DFT results

ωB97M-V//ωB97X-D3(BJ) run on the gas-phase dissociative electron attachment e⁻ + TaF4(NCO) → TaF3(NCO)⁻ + F (remark: not checked against measurements) finished: reaction threshold energy from thermochemistry at 0 K = 3.90 eV
PBE0-D3(BJ)//ωB97X-D3(BJ) run on gas-phase dissociative ionization e⁻ + Cu(acac)(NH3) → Cu(acac) + NH3⁺ + 2 e⁻, acac: acetylacetonato (remark: not checked against measurements) finished: reaction threshold energy from thermochemistry at 0 K = 11.21 eV
r²SCAN-D4//ωB97X-D3(BJ) run on dissociative (e,2e) reaction of gas-phase AsH₂(CF₃) leading to atomic H and rearranged AsH(CF₃)⁺ (remark: not checked against measurements) finished: reaction threshold energy from thermochemistry at 0 K = 11.89 eV
CCSD(T)//ωB97X-D3(BJ) run on gas-phase dissociative ionization e⁻ + BMe3 → BMe2⁺ + CH3 + 2 e⁻ (remark: not checked against measurements) finished: reaction threshold energy from thermochemistry at 0 K = 10.47 eV
B2GP-PLYP-D3(BJ)//ωB97X-D3(BJ) run on ionizing electron–Mo(C₆H₆)(CO) collision producing Mo(C₆H₆) + CO⁺ + 2e in the gas phase (remark: not checked against measurements) finished: reaction threshold energy from thermochemistry at 0 K = 16.17 eV
ωB97M-V//ωB97X-D3(BJ) run on the gas-phase dissociative electron attachment e⁻ + [TaCl5]2 → TaCl5⁻ + TaCl5 (remark: not checked against measurements) finished: reaction threshold energy from thermochemistry at 0 K = -1.98 eV
CCSD(T)//ωB97X-D3(BJ) run on gas-phase DEA channel Te(CF₃)Cl + e⁻ → TeCl⁻ + CF₃ (remark: not checked against measurements) finished: reaction threshold energy from thermochemistry at 0 K = -0.25 eV
r²SCAN-D4//ωB97X-D3(BJ) run on Mn(CO)₂⁻ formation by electron attachment to gas-phase MnBr(CO)₂ with loss of a neutral bromine atom (remark: not checked against measurements; a ground state's spin is unsure) finished: reaction threshold energy from thermochemistry at 0 K = 2.58 eV
r²SCAN-D4//ωB97X-D3(BJ) run on the gas-phase dissociative electron attachment e⁻ + CF3SH → CF3⁻ + SH, parent molecule: trifluoromethanethiol (remark: not checked against measurements) finished: reaction threshold energy from thermochemistry at 0 K = 1.58 eV
r²SCAN-D4//ωB97X-D3(BJ) run on gas-phase ion-pair formation e⁻ + Mo(MeCp)(CO) → Mo(CO)⁺ + MeCp⁻ + e⁻ (remark: not checked against measurements; a ground state's spin is unsure) finished: reaction threshold energy from thermochemistry at 0 K = 8.92 eV
r²SCAN-D4//ωB97X-D3(BJ) run on the gas-phase dissociative ionization e⁻ + BCl2(NH2) → BCl2 + NH2⁺ + 2 e⁻ (remark: not checked against measurements) finished: reaction threshold energy from thermochemistry at 0 K = 16.53 eV
B2GP-PLYP-D3(BJ)//ωB97X-D3(BJ) run on gas-phase ion-pair formation e⁻ + tBuCl → CH3CClCH3⁺ + CH3⁻ + e⁻, parent molecule: tert-butyl chloride (remark: not checked against measurements) finished: reaction threshold energy from thermochemistry at 0 K = 10.82 eV
ωB97M-V//ωB97X-D3(BJ) run on gas-phase dissociative ionization e⁻ + AlHPh → AlPh + H⁺ + 2 e⁻ (remark: not checked against measurements) finished: reaction threshold energy from thermochemistry at 0 K = 15.29 eV
PBE0-D3(BJ)//ωB97X-D3(BJ) run on reaction Rh(CO)(NO)(g) + e⁻ → Rh(NO)⁻(g) + CO⁺(g) + e⁻ (remark: not checked against measurements) finished: reaction threshold energy from thermochemistry at 0 K = 15.09 eV
r²SCAN-D4//ωB97X-D3(BJ) run on SiFI⁻ formation by electron attachment to gas-phase SiF₂I with loss of a neutral fluorine atom (remark: not checked against measurements) finished: reaction threshold energy from thermochemistry at 0 K = 3.58 eV
r²SCAN-D4//ωB97X-D3(BJ) run on gas-phase dissociative ionization e⁻ + SiH3(CH2tBu) → SiH2(CH2tBu) + H⁺ + 2 e⁻ (remark: not checked against measurements) finished: reaction threshold energy from thermochemistry at 0 K = 17.31 eV
ωB97M-V//ωB97X-D3(BJ) run on gas-phase dissociative electron attachment e⁻ + Si(NH2)(NMe2)3 → Si(NMe2)3 + NH2⁻ (remark: not checked against measurements) finished: reaction threshold energy from thermochemistry at 0 K = 4.16 eV
PBE0-D3(BJ)//ωB97X-D3(BJ) run on gas-phase reaction e + CCl₃O → CCl₃ + O⁺ + 2e, parent molecule: trichloromethoxy radical (remark: not checked against measurements) finished: reaction threshold energy from thermochemistry at 0 K = 17.45 eV
B2GP-PLYP-D3(BJ)//ωB97X-D3(BJ) run on gas-phase ion-pair formation e⁻ + RhCp(CO)(NMe3) → RhCp(CO)⁻ + NMe3⁺ + e⁻ (remark: not checked against measurements) finished: reaction threshold energy from thermochemistry at 0 K = 7.66 eV
PBE0-D3(BJ)//ωB97X-D3(BJ) run on dissociative ionization of gas-phase TeOCl₂ by electron impact to give TeOCl⁺ + Cl + 2e⁻ (remark: not checked against measurements) finished: reaction threshold energy from thermochemistry at 0 K = 11.86 eV
r²SCAN-D4//ωB97X-D3(BJ) run on gas-phase DEA channel TaO(OH)₂ + e⁻ → TaO(OH)⁻ + OH (remark: not checked against measurements) finished: reaction threshold energy from thermochemistry at 0 K = 4.45 eV
B2GP-PLYP-D3(BJ)//ωB97X-D3(BJ) run on fragmentation of gaseous TiCl₃(OH) into TiCl₃ and OH⁻ upon electron capture (remark: not checked against measurements) finished: reaction threshold energy from thermochemistry at 0 K = 2.77 eV
r²SCAN-D4//ωB97X-D3(BJ) run on dipolar dissociation (DD) channel e⁻ + MoClBr₃ → Br⁻ + [MoClBr₂]⁺ + e⁻ (gas phase) (remark: not checked against measurements) finished: reaction threshold energy from thermochemistry at 0 K = 8.32 eV
CCSD(T)//ωB97X-D3(BJ) run on the gas-phase dissociative ionization e⁻ + NO3 → NO2⁺ + O + 2 e⁻, parent molecule: the neutral radical of the nitrato ligand (remark: not checked against measurements) finished: reaction threshold energy from thermochemistry at 0 K = 11.50 eV